Calculated properties

formula; symmetry; method; m_e* [m0]
Ca2LaNbO6; Fm-3m; optB88-vdW; 0.70